Crystal & Case & Method & Remark & Result \\
\hline
interstitial H2 molecule in InGaZnO4 (amorphous, 3 K/ps cooling) & mean over sites beside voids & HSE06 (relaxed in HSE06) + transition-state theory with r2SCAN prefactors & a learned potential made the glass; not checked against measurements & log10 of the lowest-barrier hop's rate per second (charge 0, from H2 to one H on metal and a hydroxyl, at 100 °C) 4.8; log10 of the lowest-barrier hop's rate per second (charge 0, from H2 to one H on metal and a hydroxyl, at 250 °C) 6.9; log10 of the lowest-barrier hop's rate per second (charge 0, from H2 to one H on metal and a hydroxyl, at 400 °C) 8.1 \\
an O vacancy in amorphous In-Ga-Zn oxide (In:Ga:Zn = 1:4:1) & mean over sites & r2SCAN + transition-state theory & a learned potential made the glass; not checked against measurements & log10 of the lowest-barrier hop's rate per second (charge +2, the vacancy moves, at 100 °C) 3.6; log10 of the lowest-barrier hop's rate per second (charge +2, the vacancy moves, at 250 °C) 6.4; log10 of the lowest-barrier hop's rate per second (charge +2, the vacancy moves, at 400 °C) 7.9 \\
interstitial hydrogen in amorphous indium gallium zinc oxide (In:Ga:Zn = 1:3:6) & mean over sites & HSE06 (relaxed in HSE06) + transition-state theory with r2SCAN prefactors & a learned potential made the glass; not checked against measurements; only 15 of 32 sites gave a value; a larger cell would probably lower r2SCAN's barrier at most sites & log10 of the lowest-barrier hop's rate per second (charge -1, from H on metal to a hydroxyl, at 100 °C) -2.2; log10 of the lowest-barrier hop's rate per second (charge -1, from H on metal to a hydroxyl, at 250 °C) 2.1; log10 of the lowest-barrier hop's rate per second (charge -1, from H on metal to a hydroxyl, at 400 °C) 4.6 \\
an O vacancy holding one H in amorphous In-Ga-Zn oxide (In:Ga:Zn = 1:1:2) & mean over sites & HSE06 (relaxed in HSE06) + transition-state theory with r2SCAN prefactors & a learned potential made the glass; not checked against measurements & log10 of the lowest-barrier hop's rate per second (charge +1, H moves among the metals, at 100 °C) -10.8; log10 of the lowest-barrier hop's rate per second (charge +1, H moves among the metals, at 250 °C) -3.9; log10 of the lowest-barrier hop's rate per second (charge +1, H moves among the metals, at 400 °C) -0.1 \\
two H at a single O vacancy site in amorphous In Ga Zn oxide with In, Ga and Zn in the atomic ratio 1:1:4 & mean over sites & HISS + transition-state theory with r2SCAN prefactors & a learned potential made the glass; not checked against measurements & log10 of the lowest-barrier hop's rate per second (charge 0, from two H on metals to one H on metal and a hydroxyl, at 100 °C) -9.9; log10 of the lowest-barrier hop's rate per second (charge 0, from two H on metals to one H on metal and a hydroxyl, at 250 °C) -3.5; log10 of the lowest-barrier hop's rate per second (charge 0, from two H on metals to one H on metal and a hydroxyl, at 400 °C) 0.2 \\
an O vacancy holding two H in amorphous In-Ga-Zn oxide (In:Ga:Zn = 3:1:2) & mean over sites & HSE06 + transition-state theory with r2SCAN prefactors & a learned potential made the glass; not checked against measurements; in r2SCAN it would probably ionise first at some sites & log10 of the lowest-barrier hop's rate per second (charge 0, H moves among the metals, at 100 °C) 2.7; log10 of the lowest-barrier hop's rate per second (charge 0, H moves among the metals, at 250 °C) 5.5; log10 of the lowest-barrier hop's rate per second (charge 0, H moves among the metals, at 400 °C) 7.1 \\
amorphous indium zinc oxide (In:Zn = 1:5 in atomic ratio) with interstitial hydrogen & mean over sites & HSE06 + transition-state theory with r2SCAN prefactors & a learned potential made the glass; not checked against measurements; only 9 of 24 sites gave a value; a larger cell would probably lower r2SCAN's barrier at most sites & log10 of the lowest-barrier hop's rate per second (charge -1, from H on metal to a hydroxyl, at 100 °C) -0.8; log10 of the lowest-barrier hop's rate per second (charge -1, from H on metal to a hydroxyl, at 250 °C) 3.1; log10 of the lowest-barrier hop's rate per second (charge -1, from H on metal to a hydroxyl, at 400 °C) 5.4 \\
interstitial hydrogen in amorphous indium gallium zinc oxide (In:Ga:Zn = 3:2:1) & mean over sites & DD-PBE0 + transition-state theory with r2SCAN prefactors & a learned potential made the glass; not checked against measurements; only 14 of 32 sites gave a value; in r2SCAN it would probably ionise first at some sites; a larger cell would probably lower r2SCAN's barrier at some sites & log10 of the lowest-barrier hop's rate per second (charge -1, from H on metal to a hydroxyl, at 100 °C) 1.3; log10 of the lowest-barrier hop's rate per second (charge -1, from H on metal to a hydroxyl, at 250 °C) 4.6; log10 of the lowest-barrier hop's rate per second (charge -1, from H on metal to a hydroxyl, at 400 °C) 6.6 \\